Simulation summary

[HISS] interstitial O near the interface of Al2O3 on cation-terminated In0.5Ga0.5As(001), 9.0 Å into the In0.5Ga0.5As from interface 2, the lower cation-terminated (001) face of In0.5Ga0.5As against Al2O3, bonded to 1 As + 1 Ga at charge 0, bonded to 2 Ga + 2 In at charge -2 (remark: one site in one model; one charge is only metastable; its depth differs with its charge; the same calculation in HSE06 missed its lab check): ε(0/-2) − E_VBM, In0.5Ga0.5As = 1.35 eV